Relaxed structures from a DFT study of interstitial O near the interface of Al2O3 on Ga-terminated GaAs(001)

They can include metastable forms and reference structures, such as a clean host or a free molecule. Learned potentials proposed many of the starting structures, and made any amorphous part.

A periodic cell (Al112As96Ga112H4O191), relaxed in HSE06:
515
Lattice="11.3358 11.3358 0 -11.3358 11.3358 0 -0.0466 0.1965 31.2178" pbc="T T T"
Ga -2.666 8.687 0.147
Ga 8.673 8.692 0.145
O 1.744 4.084 0.234
Ga -8.766 8.82 0.219
Ga 2.574 8.815 0.22
Ga -3.156 14.079 0.241
Ga 8.164 14.078 0.248
O 1.741 15.411 0.229
Ga 0.14 11.243 0.312
Ga -11.197 11.254 0.316
Ga -5.525 16.832 0.318
Ga 5.803 16.831 0.313
Ga -6.067 11.796 0.473
Ga 5.269 11.8 0.478
Ga 2.869 2.9 0.968
Ga 2.872 14.234 0.964
As -1.471 15.612 1.332
As -1.525 4.289 1.377
As 1.261 7.143 1.463
As -4.267 7.257 1.477
As 7.082 7.26 1.475
As 1.259 18.49 1.467
As -7.234 10.048 1.693
As -1.432 10.036 1.733
As 4.107 10.045 1.695
As 9.896 10.049 1.734
As -4.356 12.779 1.848
As -9.99 12.671 1.919
As 1.359 12.655 1.907
As 6.964 12.795 1.869
As 4.372 15.773 1.949
As 4.38 4.431 1.952
Ga -2.796 17.074 2.844
Ga -2.878 5.733 2.914
Ga -0.125 2.964 2.985
Ga 2.699 5.838 3.025
Ga -5.727 8.595 2.989
Ga 5.613 8.595 2.998
Ga -0.096 14.291 2.971
Ga 2.692 17.177 3.026
Ga -0.029 8.518 3.052
Ga -0.033 19.871 3.055
Ga -2.876 11.364 3.181
Ga 8.446 11.37 3.189
Ga -8.538 11.341 3.291
Ga 2.798 11.332 3.298
Ga -5.609 14.283 3.302
Ga 5.697 14.294 3.328
As 1.309 4.362 4.441
As -1.489 7.116 4.439
As -4.069 15.721 4.45
As 1.33 15.681 4.441
As -1.481 18.459 4.438
As -1.497 1.556 4.503
As -7.176 7.224 4.455
As 4.177 7.2 4.46
As -4.331 9.942 4.513
As 6.998 9.949 4.53
As -1.457 12.869 4.484
As -4.204 4.427 4.566
As 1.349 9.89 4.583
As -7.111 12.837 4.604
As 4.205 12.837 4.616
As 1.33 21.262 4.584
Ga -5.596 17.088 5.723
Ga 2.689 2.919 5.895
Ga -0.09 5.746 5.919
Ga -5.749 5.799 5.892
Ga -2.892 8.526 5.908
Ga 8.426 8.514 5.92
Ga -0.052 11.411 5.903
Ga 11.247 11.426 5.912
Ga 2.734 14.279 5.936
Ga -0.066 17.081 5.899
Ga -2.874 2.94 5.976
Ga 2.798 8.541 6.003
Ga -5.697 11.386 5.973
Ga 5.622 11.398 5.988
Ga -2.813 14.258 5.956
Ga 2.785 19.906 5.979
As -6.854 15.469 7.055
As 6.971 7.138 7.346
As -1.483 9.994 7.309
As 9.839 9.986 7.315
As -4.22 12.787 7.335
As 4.186 15.7 7.321
As 1.324 1.495 7.357
As -1.473 4.346 7.383
As -4.334 7.169 7.36
As 1.276 7.196 7.369
As -7.145 10.002 7.381
As 4.18 10 7.393
As 1.336 12.831 7.353
As 7.033 12.851 7.37
As -1.452 15.684 7.376
As 1.346 18.488 7.354
O 4.062 5.476 8.089
Ga -5.653 14.156 8.739
Ga -0.088 2.912 8.786
Ga -2.918 5.75 8.787
Ga -5.727 8.595 8.797
Ga -0.095 8.634 8.784
Ga 5.565 8.564 8.805
Ga -8.574 11.418 8.783
Ga -2.843 11.389 8.765
Ga 2.755 11.422 8.797
Ga 8.45 11.408 8.76
Ga -0.073 14.244 8.787
Ga 5.587 14.273 8.765
Ga -2.927 17.074 8.764
Ga 2.781 17.097 8.767
Ga -0.071 19.932 8.764
Ga 2.599 6.009 9.013
As 1.323 4.326 10.19
As -1.512 7.194 10.188
As -4.293 10.023 10.179
As 1.331 10.031 10.247
As 7.028 10.008 10.166
As -7.145 12.839 10.176
As -1.498 12.835 10.215
As 4.186 12.845 10.188
As 9.846 12.813 10.209
As -4.369 15.681 10.191
As 1.361 15.671 10.155
As 7.004 15.67 10.216
As -1.514 18.517 10.167
As 4.172 18.529 10.206
As 1.349 21.336 10.218
As 4.12 7.34 10.364
Ga -0.056 17.105 11.54
Ga 2.754 2.923 11.578
Ga -5.736 5.793 11.622
Ga -0.072 5.777 11.577
Ga 5.562 5.814 11.615
Ga -2.915 8.609 11.625
Ga 8.422 8.605 11.608
Ga -5.708 11.428 11.596
Ga 5.635 11.431 11.592
Ga -2.968 14.228 11.616
Ga 8.399 14.206 11.63
Ga 2.742 14.255 11.581
Ga 11.282 11.43 11.651
Ga -0.072 11.459 11.667
Ga 2.765 19.927 11.676
Ga 2.736 8.708 11.797
As -1.462 4.32 12.943
As -1.463 15.66 12.918
As 4.13 4.361 12.965
As 6.969 7.26 13.045
As -7.092 10.036 13.039
As 9.868 9.976 13.048
As 4.137 15.691 12.96
As 1.316 18.463 13.045
As 1.373 1.533 13.051
As 1.301 7.15 13.074
As -4.366 7.258 13.056
As -1.474 9.989 13.06
As 4.253 10.114 13.106
As -4.359 12.809 13.103
As 6.988 12.805 13.105
As 1.362 12.886 13.07
Ga -2.862 17.108 14.248
Ga -2.866 5.767 14.263
Ga -0.063 2.987 14.441
Ga -8.461 11.495 14.442
Ga -5.864 14.294 14.409
Ga -0.084 14.336 14.442
Ga 5.478 14.295 14.41
Ga 2.761 5.722 14.46
Ga -0.053 8.602 14.518
Ga -2.918 11.328 14.498
Ga 8.431 11.321 14.494
Ga 2.868 11.548 14.489
Ga 2.764 17.046 14.455
Ga -0.037 19.925 14.496
Ga -5.802 8.62 14.6
Ga 5.541 8.63 14.6
As -4.361 4.45 15.596
As -4.362 15.79 15.584
As -1.513 7.054 15.842
As -9.761 9.957 15.785
As 1.571 9.97 15.793
As -1.48 12.837 15.806
As 9.868 12.831 15.801
As -1.506 18.389 15.831
As 3.993 7.222 15.899
As 3.989 18.546 15.9
As 1.35 4.32 15.964
As -7.234 12.989 15.996
As 4.11 13.021 16.027
As 1.343 15.657 15.961
As -4.262 9.961 16.088
As 7.085 9.963 16.089
Ga -3.133 14.236 16.899
Ga 8.216 14.229 16.9
Ga 5.607 5.84 17.049
Ga -11.115 11.53 16.978
Ga 0.211 11.537 16.984
Ga -5.734 5.833 17.056
Ga -5.532 11.741 17.23
Ga 5.81 11.742 17.234
Ga 0.154 5.985 17.335
Ga 0.152 17.321 17.333
Ga -3.139 19.368 17.35
Ga -3.146 8.029 17.355
Ga 2.371 2.725 17.612
Ga 2.365 14.071 17.621
Ga 2.634 8.596 17.704
Ga 2.635 19.924 17.702
O 0.893 7.688 17.916
O -4.354 13.12 17.898
O 6.995 13.116 17.899
O 0.894 19.022 17.916
O -4.685 7.168 17.964
O 6.656 7.174 17.96
H -6.326 16.11 18.048
H 5.003 16.102 18.055
O -10.049 12.573 18.19
O 1.281 12.578 18.194
O -0.173 10.416 18.44
O -0.171 21.75 18.436
O -2.63 3.688 18.466
O -2.639 15.026 18.467
O -7.032 8.393 18.657
O 4.305 8.395 18.658
O -6.545 11.227 18.699
O 4.796 11.227 18.701
Al -0.244 8.71 18.817
Al -0.241 20.046 18.817
O -0.086 5.083 18.931
O -1.921 8.02 18.867
O -0.092 16.419 18.929
O -1.918 19.355 18.864
O 2.82 3.884 19.01
O 2.81 15.231 19.016
O -9.019 9.984 19.221
O 2.319 9.988 19.222
Al -3.796 13.777 19.506
Al 7.544 13.777 19.507
Al -5.529 7.62 19.554
Al 5.809 7.622 19.55
Al -10.219 11.293 19.557
Al 1.116 11.294 19.558
Al -1.312 3.879 19.69
Al -1.317 15.215 19.688
Al -7.317 9.751 19.798
Al 4.021 9.753 19.799
Al 1.376 4.754 20.131
Al -6.126 12.121 20.115
Al 5.21 12.125 20.116
O -4.958 15.118 20.085
O 6.383 15.119 20.084
Al -6.957 15.38 20.087
Al 4.377 15.387 20.085
Al 1.371 16.093 20.13
O 4.922 6.061 20.234
O 4.919 17.395 20.233
O -2.208 2.312 20.325
O 1.883 6.596 20.291
O -4.417 12.089 20.326
O 6.919 12.092 20.329
O -2.21 13.645 20.321
O 1.88 17.933 20.291
O 0.336 3.173 20.356
O -3.998 6.913 20.407
O 0.331 14.51 20.356
O -3.997 18.25 20.404
O -5.269 9.307 20.453
O 6.065 9.308 20.454
Al -2.46 7.693 20.586
O -0.027 8.597 20.592
Al -2.459 19.03 20.583
O -0.027 19.934 20.591
O -6.986 13.564 20.693
O 4.349 13.569 20.69
Al -4.112 5.203 20.812
O -0.438 11.281 20.785
O 10.897 11.282 20.782
Al -4.116 16.54 20.81
O -2.298 4.92 20.865
O -2.302 16.254 20.865
Al 3.466 6.694 21.048
O -9.482 12.223 21.002
O 1.854 12.225 21.001
O -2.603 9.371 21.117
O 8.732 9.373 21.113
Al 3.464 18.027 21.05
O -7.503 8.443 21.17
O 3.831 8.446 21.172
Al -4.007 10.503 21.211
Al 7.328 10.505 21.212
O -7.059 11.017 21.188
O 4.277 11.021 21.189
O 3.083 4.654 21.281
O 3.083 15.994 21.284
Al 0.573 7.075 21.411
Al -1.6 12.462 21.358
Al 9.736 12.462 21.359
Al 0.571 18.412 21.411
Al -0.936 9.8 21.595
O 0.297 16.636 21.648
Al -0.937 21.137 21.594
Al 0.895 2.207 21.67
O 0.3 5.299 21.65
Al 0.894 13.545 21.668
Al -7.95 12.521 21.822
Al 3.385 12.525 21.822
O -1.451 7.142 22.052
O -1.452 18.479 22.05
Al -6.31 9.268 22.249
Al 5.026 9.268 22.25
O -2.769 11.578 22.231
O 8.568 11.577 22.233
Al -1.348 5.269 22.393
Al -1.351 16.606 22.391
O -4.581 5.205 22.529
O -4.581 16.543 22.529
O -0.568 1.846 22.624
O -0.57 13.183 22.622
O 2.164 2.738 22.818
O -4.863 10.326 22.849
O 6.473 10.326 22.85
O 2.164 14.073 22.816
O 3.547 6.553 22.918
O 3.548 17.891 22.921
Al 2.984 4.478 23.035
O 1.054 7.686 23.016
O -5.295 7.872 23.041
O 6.041 7.872 23.041
Al 2.985 15.814 23.036
O 1.053 19.022 23.015
O -2.314 3.858 23.316
Al -5.945 6.186 23.33
Al 5.39 6.186 23.329
O -0.587 9.683 23.328
O -4.66 13.448 23.268
O 6.676 13.447 23.269
O -2.315 15.194 23.317
O -0.588 21.021 23.327
O -7.349 12.19 23.459
O 3.986 12.192 23.459
Al -4.106 15.133 23.51
Al 7.231 15.132 23.51
O -7.608 9.406 23.603
O 3.728 9.405 23.604
O -6.705 15.712 23.624
O 4.631 15.712 23.625
Al -0.682 7.623 23.824
Al 2.65 7.921 23.791
Al -3.674 11.682 23.759
Al 7.662 11.683 23.76
Al -0.683 18.96 23.823
Al 2.649 19.259 23.791
Al -1.496 2.459 24.001
O -0.701 5.828 24.023
Al -1.497 13.795 24
O -0.702 17.165 24.021
Al -4.198 8.863 24.091
Al 7.138 8.863 24.092
O -9.845 12.017 24.273
O 1.491 12.015 24.272
Al -5.998 12.954 24.276
Al 5.338 12.953 24.278
Al 0.382 10.66 24.472
Al -8.254 10.895 24.452
Al 3.082 10.894 24.452
Al 0.382 21.998 24.471
Al 1.537 2.566 24.607
O 2.026 4.436 24.555
O -3.09 10.189 24.574
O 8.245 10.19 24.574
Al 1.536 13.9 24.606
O 2.025 15.771 24.554
O -2.559 7.811 24.684
O -2.559 19.148 24.683
O -2.572 12.728 24.838
O 8.763 12.73 24.84
O -0.177 3.083 24.955
O 1.766 9.685 25.009
O -0.177 14.419 24.953
O 1.766 21.022 25.008
O -6.027 6.282 25.082
O 5.307 6.283 25.081
O -4.912 11.832 25.209
O 6.424 11.833 25.212
O -4.516 15.547 25.158
O 6.821 15.546 25.158
Al -0.46 4.803 25.39
Al -6.323 15.791 25.41
Al 5.013 15.791 25.411
Al -0.461 16.139 25.386
O 2.324 7.181 25.466
Al -1.851 9.379 25.5
O -6.655 13.983 25.516
O 4.681 13.983 25.518
O 2.323 18.518 25.465
Al -1.851 20.716 25.5
O -0.313 8.171 25.567
O -5.218 8.953 25.625
O 6.118 8.953 25.625
O -0.313 19.508 25.566
O -0.724 10.772 25.824
O -0.724 22.11 25.823
O -7.345 11.393 25.93
O 3.992 11.392 25.93
Al 2.246 5.458 26.008
Al 2.246 16.795 26.005
Al 1.336 8.461 26.224
Al 1.335 19.798 26.223
O -1.938 5.127 26.325
Al -5.473 7.331 26.342
Al 5.862 7.33 26.342
O -1.937 16.463 26.322
O 2.027 2.294 26.368
Al -5.685 10.522 26.365
Al 5.651 10.522 26.367
Al -3.542 12.482 26.413
Al 7.793 12.484 26.416
O 2.027 13.627 26.366
Al -2.366 7.095 26.496
Al -2.367 18.432 26.494
O 3.755 4.868 26.638
Al -7.632 13.061 26.595
Al 3.704 13.059 26.595
O 3.754 16.206 26.638
Al -3.724 4.568 26.711
O 0.629 5.228 26.728
Al -3.723 15.904 26.711
O 0.628 16.565 26.724
O -3.987 6.502 26.818
O -3.988 17.838 26.817
O -3.412 14.111 27.032
O 7.923 14.112 27.036
O -2.451 8.905 27.095
O -2.452 20.241 27.094
O -6.718 7.236 27.582
O 4.619 7.234 27.583
Al -0.798 11.077 27.552
Al 10.538 11.081 27.551
O -4.653 11.489 27.605
O 6.684 11.489 27.607
O 2.089 9.014 27.745
O 2.088 20.352 27.744
Al 0.862 2.293 27.767
O -6.505 9.837 27.839
O 4.832 9.837 27.841
O -2.261 12.012 27.793
O 9.076 12.015 27.796
Al 0.862 13.625 27.764
O -5.287 15.863 27.784
O 6.049 15.864 27.783
O -0.66 3.157 27.984
O -1.38 6.91 27.985
O -10.64 11.887 28.018
O 0.696 11.884 28.017
O -0.658 14.492 27.981
O -1.381 18.247 27.983
Al -0.928 5.168 28.082
Al -0.923 16.506 28.074
O -6.985 13.011 28.209
O 4.353 13.007 28.208
Al 4.509 5.538 28.253
Al 4.512 16.875 28.251
Al -2.32 2.652 28.42
Al -7.591 8.54 28.38
Al 3.747 8.538 28.382
Al -2.319 13.988 28.415
O -0.322 9.692 28.506
O -0.321 21.03 28.504
O -2.712 4.511 28.728
O -2.711 15.847 28.723
Al -1.67 8.538 28.756
Al -6.5 11.315 28.757
Al 4.838 11.313 28.761
Al -1.669 19.876 28.753
Al 1.428 10.348 28.908
Al -9.909 10.351 28.908
O 1.864 2.83 29.109
O 3.035 5.373 29.103
O 1.866 14.163 29.105
O 3.047 16.702 29.112
Al -3.637 11.45 29.204
Al 7.699 11.452 29.207
Al -4.385 4.857 29.272
O -8.309 11.287 29.275
O 3.027 11.286 29.277
Al -4.385 16.191 29.273
Al -8.198 13.046 29.522
Al 3.139 13.044 29.521
O 0.101 5.334 29.571
O 0.117 16.678 29.554
O -5.646 6.029 29.721
O 5.684 6.02 29.725
O -2.908 9.838 29.707
O 8.43 9.841 29.705
Al 1.718 4.569 29.779
Al 1.723 15.9 29.775
O -3.038 13.18 29.863
O 8.297 13.181 29.87
O -7.829 8.477 30.054
O 3.513 8.475 30.056
O -5.322 11.446 30.069
O 6.015 11.447 30.074
H -0.557 0.972 30.406
H -0.561 12.295 30.404
O -1.55 7.714 30.457
O -1.542 19.057 30.454
O 1.182 10.139 30.692
O 1.18 21.485 30.693
O -4.413 15.563 30.91
O 6.91 15.558 30.906
O -7.399 13.294 31.046
O 3.942 13.297 31.042
Ga -0.475 6.249 31.124
Ga -0.456 17.594 31.106
